DFT results

Crystal & Symmetry & Case & Functional & Remark & Result \\
\hline
orthorhombic NiPdGeSi & Pmm2 & - & PBE & - & density of states within about 0.2 eV of the Fermi level 0.294 states/eV per atom; mean Fermi velocity 6.229 10⁵ m/s \\
1H-AlCaSi & - & - & r2SCAN & - & density of states within about 0.2 eV of the Fermi level 0.305 states/eV per atom; mean Fermi velocity 7.098 10⁵ m/s \\
orthorhombic WNbS4 & Pmma & 2D sheet, 2 layers & rev-vdW-DF2 & - & density of states within about 0.2 eV of the Fermi level 0.477 states/eV per atom \\
trigonal Cd2SnSe2Te & P-3m1 & (11-20) face, 8.3 Å film & PBEsol & doubtful & density of states within about 0.2 eV of the Fermi level 0.088 states/eV per atom \\